Computed values

Task: estimate the harmonic transition-state theory on rev-vdW-DF2 result for the reaction HCOOH* → HCO* + OH* on Ru(0001) precovered with 1.3 cod per nm² (1.59 nm² cell, cod: 1,5-cyclooctadiene) (remark: this method missed its lab check on clean surfaces' barriers; any barrier to entering the layer is left out).
Answer: log10 of the reaction probability per collision from the gas (300 °C, if the layer doesn't block it) -0.1

Q: What does harmonic transition-state theory on optB88-vdW//rev-vdW-DF2 give for the reaction Rh(MeCp)(chd)* → Rh(cyclo[CH2CHCHCHCHCH])(MeCp)* + H* on Rh(211) precovered with 1.7 (MeCp) per nm² (1.78 nm² cell, chd: 1,3-cyclohexadiene) (remark: the same calculation in rev-vdW-DF2 missed its lab check on clean surfaces' barriers; the layer has a lower arrangement that the search missed; the barrier may be too high, as the path starts above the reactants' lowest state; the saddle has no imaginary mode on a rigid slab; DFT didn't follow the whole path; may be too fast, as any rise to the separated fragments isn't counted)?
A: The log10 of the reaction probability per collision from the gas (300 °C, if the layer doesn't block it) is 0.0.

Q: What does harmonic transition-state theory on r2SCAN+rVV10//rev-vdW-DF2 give for the reaction Ir(cod)(Cp)* → Ir(cyclo[CCHCHCHCH])(cod)* + H* on Ir(211) precovered with 5.5 H per nm² (1.82 nm² cell, cod: 1,5-cyclooctadiene) (remark: the same calculation in rev-vdW-DF2 missed its lab check on clean surfaces' barriers; the barrier may be far too high, as the path may not begin at the reactant's lowest pose; may be too fast, as any rise to the separated fragments isn't counted)?
A: The log10 of the reaction probability per collision from the gas (300 °C, if the layer doesn't block it) is 0.0.

Q: What does harmonic transition-state theory on RPBE//rev-vdW-DF2 give for the reaction chd* → cyclo[CH2CHCHCHCHCH]* + H* on Mo(110) precovered with 2.3 (Cp) per nm² (1.75 nm² cell, chd: 1,3-cyclohexadiene) (remark: any barrier to entering the layer is left out; may be too fast, as any rise to the separated fragments isn't counted)?
A: The log10 of the reaction probability per collision from the gas (300 °C, if the layer doesn't block it) is -6.9.